DFT results

BiInSb4Te9, sheet, +0.8% biaxial strain in its plane by PBE → theoretical VBM–CBM gap 0.50 eV
SnZnO2 (space group P4mm) by HSE06+D3(BJ)-ATM → theoretical VBM–CBM gap 2.28 eV
ZrGeO4 (space group C2/m) by HSE06 → theoretical VBM–CBM gap 5.50 eV
double perovskite GaO6Sr2Ta (space group Fm-3m), +3% biaxial strain in the (110) plane by HSE06@PBE → theoretical VBM–CBM gap 5.56 eV
PbSi2C3 (space group P3m1), at 1.5 GPa by GW (G0W0@PBE) → theoretical VBM–CBM gap 1.01 eV
In4Se3S (space group R3m), -2.4% biaxial strain in the (0001) plane, other dimensions held by HSE06 → theoretical VBM–CBM gap 1.15 eV
GeSn2C3 (space group P3m1), at 4 GPa by r2SCAN → theoretical VBM–CBM gap 0.00 eV
HfSSe (space group P63mc) by PBE+D3(BJ) → theoretical VBM–CBM gap 0.57 eV